Calculated properties

crystal; symmetry; functional; result
ZrZn2Ge2; Cmcm; r2SCAN; bulk modulus K 109 GPa
Ag2InSnS4; Pmn21; r2SCAN+rVV10; "plasma frequency 2.60 eV; rms electron group velocity at E_F 5.81 ×10⁵ m/s; bulk resistivity × electron mean free path 42.3 ×10⁻¹⁶ Ω m²; minimum plasma energy ħω_p 0.62 eV; largest principal plasma frequency 4.39 eV; ρλ along the most favorable axis 14.9 ×10⁻¹⁶ Ω m²"
ZrCu3Fr2F12; R-3m, no. 166; r2SCAN; mean atomic volume 17.0 Å3/atom
Fe2Li4O5; Cmmm, no. 65; r2SCAN+U; net magnetic moment μ 0.00 μB/atom
C2H6CsF2Ga; C2/c, no. 15; r2SCAN+rVV10; "average net Bader charge per Cs atom 0.92 e; average net Bader charge per Ga atom 1.61 e; average net Bader charge per C atom -0.46 e; average net Bader charge per H atom 0.00 e; average net Bader charge per F atom -0.82 e"
AuPbF4; P-1, no. 2; r2SCAN+rVV10; "electron effective mass m_e* at 15° to [1−11] 0.69 m_0; electron effective mass m_e* (7° off the b-axis) 4.0 m_0; electron effective mass m_e* at 27° to [10−1] 27 m_0"
Zn2Pt5Pd2; C2/m, no. 12; r2SCAN; "absolute value of eQV_zz/h at the zinc nucleus 5.26 MHz; highest nuclear quadrupole resonance frequency of zinc 1.47 MHz"
OsRb3Br2F6; P-3m1, no. 164; r2SCAN shifted to the HSE06 gap; "direct optical absorption onset E_onset at 1 μm⁻¹ 2.83 eV; calculated absorption onset energy minus bandgap 0.01 eV; direct optical absorption onset E_onset at 10 μm⁻¹ 5.86 eV; direct-transition absorption coefficient α(589 nm) 0.00 per μm; theoretical maximum power conversion efficiency of a 0.5 μm thick solar cell from direct absorption 5.1 %"
Ge4Te9; Pca2_1, no. 29; r2SCAN+rVV10; "in-plane electron mass 0.64 m_0; n-type DOS effective mass 0.97 m_0; effective conduction band density of states (300 K) 2.4e+19 per cm³; energy offset of the second conduction band from the first 0.07 eV; hole effective mass 1.1 m_0; in-plane m_h* 0.86 m_0"
Mn6CaAs4; P-6m2, no. 187; r2SCAN; "main component V_zz of the EFG tensor at Ca -1.72 ×10²¹ V/m²; calcium electric field gradient (EFG) asymmetry parameter 0.00; absolute value of eQV_zz/h at the calcium nucleus 1.70 MHz; highest nuclear quadrupole resonance frequency of calcium 0.365 MHz"
C10H16Br4Se; C2/c, no. 15; r2SCAN+rVV10; mean atomic volume 11.2 Å3/atom
C17H17NO; P2_1, no. 4; HSE06; calculated energy band gap 3.69 eV